Calculated properties

| Compound | Space group | Case | Theory | Specific surface energy [J m-2] |
|---|---|---|---|---|
| Ti2TaSn (010) surface | #63 | - | DFT-r2SCAN | 1.83 |
| Mo5Cr11 | Pm | (100) surface, no spin | DFT (LDA) | 3.66 |
| potassium lanthanum sulfide (10-17) surface | #166 | - | r2SCAN+rVV10 | 0.56 |
| KBaAg2Te4 (118) surface | #107 | - | r2SCAN+rVV10 | 0.51 |